Computed values

* CaAg8Zn4 (space group I4/mmm, tetragonal): DFT-r2SCAN (remark: metallic, and in good metals electrons carry most of the heat) electronic thermal conductivity by Wiedemann Franz at 300 K 88 W/(m K), bulk over shear modulus 3.38, longitudinal sound speed 3.85 km/s, transverse sound speed 1.77 km/s, mean sound speed 2.00 km/s, Debye temperature 230 K, minimum lattice thermal conductivity 0.61 W/(m K)